Computed values

Q: What does r2SCAN + Landauer transport give for S at the (11-24)[1-100] symmetric tilt grain boundary in hcp Ru (interstitial, 3.1 solute atoms per nm²) (remark: this method missed its lab check on pure metals' clean boundaries; may not be converged)?
A: The increase in resistance-area product over the clean boundary is -0.116 fΩ m², the area-normalized resistance is 0.626 fΩ m², the average electron reflection coefficient is 52.4 % and the conductance per area from the Landauer formula is 0.8372 ×10¹⁵ S/m².

Task: estimate the r2SCAN + Landauer transport result for substitutional Mo on Ni sites at the Σ3 (111)[1-10] STGB in CsCl-structured NiAl (boundary loaded with 1.76 solute atoms per nm²) (remark: this method missed its lab check on pure metals' clean boundaries; may not be converged).
Answer: increase in resistance-area product over the clean boundary 0.315 fΩ m², area-normalized resistance 1.01 fΩ m², average electron reflection coefficient 52.3 % and conductance per area from the Landauer formula 0.5154 ×10¹⁵ S/m²

Task: estimate the r2SCAN + Landauer transport result for fcc Ir bicrystal with an asymmetric 52.2° Σ75 boundary (3 -4 0)∥(2 -11 10) and interstitial O at the boundary (site no. 94 of 132 in order of increasing energy from a machine-learning potential, 0.9 solutes per nm²) (remark: this method missed its lab check on pure metals' clean boundaries; the solute changed the boundary's structure).
Answer: increase in resistance-area product over the clean boundary 0.055 fΩ m², area-normalized resistance 0.642 fΩ m², average electron reflection coefficient, incident from the (3 -4 0) grain 56.9 %, average electron reflection coefficient, incident from the (2 -11 10) grain 56.2 % and conductance per area from the Landauer formula 0.8801 ×10¹⁵ S/m²

Q: What does r2SCAN + Landauer transport give for substitutional Ta on Al sites at the Σ3 (111)[1-10] STGB in CsCl-structured RuAl (boundary loaded with 3.24 solute atoms per nm²) (remark: this method missed its lab check on pure metals' clean boundaries; the solute hardly binds there; the solute's site lies off the boundary plane; may not be converged)?
A: The increase in resistance-area product over the clean boundary is -0.13 fΩ m², the area-normalized resistance is 1.38 fΩ m², the average electron reflection coefficient is 65.7 % and the conductance per area from the Landauer formula is 0.4764 ×10¹⁵ S/m².

Q: What does LAK + Landauer transport give for the Ta-decorated Σ7(321)/[-111] STGB in fcc-Cu (solute in place of Cu, solute density per area 4.18 nm⁻²) (remark: the same calculation in r2SCAN missed its lab check on pure metals' clean boundaries; may not be converged)?
A: The increase in resistance-area product over the clean boundary is 0.527 fΩ m², the area-normalized resistance is 0.689 fΩ m², the average electron reflection coefficient is 44.0 % and the conductance per area from the Landauer formula is 0.6389 ×10¹⁵ S/m².

Q: What does LAK + Landauer transport give for Ru substituting for Al at the (211) twin boundary in θ-CuAl2 (2.71 solute atoms per nm²) (remark: the same calculation in r2SCAN missed its lab check on pure metals' clean boundaries; may include another fault beside the boundary; may not be converged)?
A: The increase in resistance-area product over the clean boundary is 0.459 fΩ m², the area-normalized resistance is 1.41 fΩ m², the average electron reflection coefficient is 56.8 % and the conductance per area from the Landauer formula is 0.4034 ×10¹⁵ S/m².

Task: estimate the PBEsol + SOC + Landauer transport result for grain-boundary Si in bcc W (Σ5 (001) twist) (solute in place of W, solute density per area 1.0 nm⁻²) (remark: the same calculation in r2SCAN missed its lab check on pure metals' clean boundaries; may not be converged).
Answer: increase in resistance-area product over the clean boundary -0.23 fΩ m², area-normalized resistance 2.02 fΩ m², average electron reflection coefficient 62.2 % and conductance per area from the Landauer formula 0.3084 ×10¹⁵ S/m²

Task: estimate the r2SCAN + Landauer transport result for Al-for-Co substitution at the Σ9 (221)[1-10] STGB of fluorite-structured CoSi2 (boundary loaded with 0.79 solute atoms per nm²) (remark: this method missed its lab check on pure metals' clean boundaries; may not be converged).
Answer: increase in resistance-area product over the clean boundary -0.18 fΩ m², area-normalized resistance 1.80 fΩ m², average electron reflection coefficient 59.4 % and conductance per area from the Landauer formula 0.3301 ×10¹⁵ S/m²

Task: estimate the r2SCAN + Landauer transport result for the fcc Rh Σ11 (113)[1-10] symmetric tilt GB with Ag at the boundary (solute in place of Rh, solute density per area 1.19 nm⁻²) (remark: this method missed its lab check on pure metals' clean boundaries; may not be converged).
Answer: increase in resistance-area product over the clean boundary 0.047 fΩ m², area-normalized resistance 0.242 fΩ m², average electron reflection coefficient 36.3 % and conductance per area from the Landauer formula 1.504 ×10¹⁵ S/m²

Task: estimate the PBEsol + Landauer transport result for Mn on the Ni site at the (101) twin boundary in MnP-type NiSi (boundary loaded with 0.99 solute atoms per nm²) (remark: the same calculation in r2SCAN missed its lab check on pure metals' clean boundaries; a lower structure may exist; the solute hardly binds there; the solute's site lies off the boundary plane; the functionals differ widely on the added resistance; what a magnetic solute adds depends strongly on the functional; may not be converged).
Answer: increase in resistance-area product over the clean boundary -0.080 fΩ m², area-normalized resistance 1.53 fΩ m², average electron reflection coefficient 49.2 % and conductance per area from the Landauer formula 0.3212 ×10¹⁵ S/m²

Q: What does LAK + Landauer transport give for asymmetric coincidence-site-lattice GB in bcc Mo, Σ = 75, 52.2°, (3 -4 0)/(2 -11 10), with N interstitial (site no. 133 of 147 in order of increasing energy from a machine-learning potential, 0.67 solutes per nm²) (remark: the same calculation in r2SCAN missed its lab check on pure metals' clean boundaries)?
A: The increase in resistance-area product over the clean boundary is 0.013 fΩ m², the area-normalized resistance is 1.01 fΩ m², the average electron reflection coefficient, incident from the (3 -4 0) grain is 53.9 %, the average electron reflection coefficient, incident from the (2 -11 10) grain is 53.1 % and the conductance per area from the Landauer formula is 0.5286 ×10¹⁵ S/m².

Task: estimate the LAK + Landauer transport result for Mo substituting for Ti at the (131) twin boundary in C54 TiSi2 (coverage of 1.37 solute atoms per nm², with c the longest axis and a the shortest) (remark: the same calculation in r2SCAN missed its lab check on pure metals' clean boundaries; the solute hardly binds there; the solute's site lies off the boundary plane; may not be converged).
Answer: increase in resistance-area product over the clean boundary 0.32 fΩ m², area-normalized resistance 2.23 fΩ m², average electron reflection coefficient 58.4 % and conductance per area from the Landauer formula 0.2615 ×10¹⁵ S/m²